At the HSE06 level, Sb substituting for Ga in β-gallium sesquioxide (C2/m, no. 12) (charge +1, spin 1/2, on the Ga site with 6 O at a mean 2.00 Å, about Cs symmetry, nucleus: Sb with 6 O at 2.05 to 2.17 Å, part of the defect and with the most spin) (remark: this charge is never the stable one; the isotropic part lacks core polarization) shows a principal component of the ¹²¹Sb hyperfine A tensor with the lowest absolute value of 16950 MHz, a ¹²¹Sb principal hyperfine coupling constant of intermediate magnitude of 16959 MHz and a largest-magnitude principal value of the ¹²¹Sb hyperfine tensor of 16980 MHz.